Simulation summary

When Hf2N2O (space group I4/mmm, No. 139) is calculated with r²SCAN, the density is 7.767 g/cc, the average nearest-neighbor distance is 2.016 Å, the length of lattice vector a is 3.981 Å and the average nearest-neighbor distance at the 5-coordinate Hf site is 2.094 Å. We ran r²SCAN on Cu2ZnSnSe2Te2 (space group Fmm2, No. 42) and found that its density is 5.820 g/cc, its average nearest-neighbor distance is 2.497 Å, its length of lattice vector a is 8.318 Å, its unit cell dimension b is 8.416 Å, its cell parameter along the c axis is 11.81 Å and its average nearest-neighbor distance at the 4-coordinate Zn site is 2.571 Å. We ran r²SCAN on Lu4SnC2Sb (space group P-6m2) and found that its density is 9.843 g/cc, its average nearest-neighbor distance is 2.607 Å, its length of lattice vector a is 3.549 Å, its cell parameter along the c axis is 14.91 Å and its average nearest-neighbor distance at the 3-coordinate Lu site is 2.416 Å. When In4BAs5 (space group I-4) is calculated with r²SCAN, the density is 5.673 g/cc, the average nearest-neighbor distance is 2.368 Å, the length of lattice vector a is 9.184 Å, the cell parameter along the c axis is 5.863 Å and the average nearest-neighbor distance at the 4-coordinate B site is 2.122 Å. We ran r²SCAN on Ca2Zn2AsS2Cl (space group Imm2, No. 44) and found that its density is 3.572 g/cc, its average nearest-neighbor distance is 2.494 Å, its length of lattice vector a is 5.170 Å, its unit cell dimension b is 5.795 Å, its cell parameter along the c axis is 11.96 Å and its average nearest-neighbor distance at the 6-coordinate Zn site is 2.883 Å. When CaLaCd2 (space group Fm-3m, No. 225) is calculated with r²SCAN, the density is 5.760 g/cc, the average nearest-neighbor distance is 3.356 Å, the length of lattice vector a is 7.751 Å and the average nearest-neighbor distance at the 8-coordinate Cd site is 3.356 Å. When Ca4GeP (space group P4/mmm, No. 123) is calculated with r²SCAN, the density is 2.570 g/cc, the average nearest-neighbor distance is 3.018 Å, the length of lattice vector a is 4.945 Å, the cell parameter along the c axis is 6.973 Å and the average nearest-neighbor distance at the 10-coordinate Ca site is 3.306 Å. We ran HSE on NiZrF6 (space group Fm-3m) (-1.5% biaxial strain in the (001) plane) and found that its density is 3.487 g/cc, its average nearest-neighbor distance is 1.976 Å, its smallest first-neighbour distance of zirconium is 1.989 Å, its largest Zr–ligand distance in the first coordination shell is 2.007 Å and its strain along the (001) plane normal is 0.432 %.